DFT results

Compound & Symmetry & Case & Method & Remark & Formation energy [eV per atom] \\
\hline
RbNa2Fe2F7 & I4/mmm & - & PBE+U & - & -2.77 \\
Ca3GeN & Pm-3m & - & MS2 & - & -0.74 \\
MnCo3 & P-6m2 & - & DFT-PBEsol & doubtful & 0.01 \\
Zr2AlC MAX phase & P63/mmc & - & DFT-PBEsol & - & -0.71 \\
BiFe2SbO6 & Cm & - & DFT-PBE & - & -1.20 \\
ZrVMoSi6 & P2 & - & MACE-MPA-0 (machine-learned potential) & - & -0.43 \\
NiPtAl5 & R3m & - & DFT-PBEsol & - & -0.34 \\
NbWS4 & Cm & - & RPBE & doubtful: it includes the strain energy of another functional's geometry & -0.82 \\
NiSO3 & Pnma & - & PBE+U & - & -1.47 \\
AsGaSe2Te & R3m & - & vdW-DF-C09 & doubtful: it includes the strain energy of another functional's geometry & -0.19 \\
KLaZr2O6 & Pmm2 & - & SevenNet-0 (machine-learned potential) & - & -3.18 \\
ScRuCd2 & Fm-3m & - & SevenNet-0 (machine-learned potential) & - & -0.07 \\
ordered WS1.5Se0.5 & Pmn21 & - & PBE+D3(BJ) & - & -0.86 \\
Sn2SSe3 & P-3m1 & P-3m1 order with 12% unlike pairs & DFT (LDA) & - & -0.35 \\
Tl3B2Ta2NbO12 & Amm2 & - & DFT-PBEsol & - & -2.34 \\
LiFeTiO4 & C2 & - & DFT (r2SCAN) & doubtful: it includes the strain energy of another functional's geometry & -2.53 \\
ZrPbSi3Ge5 & P1 & - & DFT (LDA) & - & 0.16 \\
WMo3S12 & - & sheet & DFT-PBEsol & - & -0.17 \\
HfSn3S8 & P-4m2 & - & DFT (LDA) & doubtful: it includes the strain energy of another functional's geometry & -0.66 \\
MgAuP & P-62m & - & DFT-PBE & - & -0.32 \\
SnSi5Ge6 & P3m1 & - & DFT-PBE & - & 0.06 \\
ordered FeGa0.6Al0.4 & C2/m & - & DFT-PBE & - & -0.14 \\
CuIn2SbS2 & I-4m2 & - & DFT-PBEsol & - & -0.28 \\
ordered Mg0.75Zn0.25O & Pm-3m & - & DFT-PBE & - & -2.37 \\
AlB2N3 & Amm2 & - & rev-vdW-DF2 & - & -1.04 \\
Ga3PO7 & R3m & - & DFT-PBEsol & - & -2.06 \\
CaAgAs & P63/mmc & - & PET-MAD-S 1.6 (machine-learned potential) & - & -0.87 \\
CaSrZr2O6 & Cmmm & - & MACE-MPA-0+D3(BJ) (machine-learned potential) & - & -3.44 \\
NbWS3Te & P3m1 & - & rev-vdW-DF2 & - & -0.84 \\
Sr2CdOsO6 & Fm-3m & - & DFT-PBEsol & - & -1.84 \\
SiSn & Pmma & - & PBE+SOC & doubtful: it includes the strain energy of another functional's geometry & 0.44 \\
TiNb2S4Se2 & P-3m1 & - & AM05 & doubtful: it includes the strain energy of another functional's geometry & -1.08 \\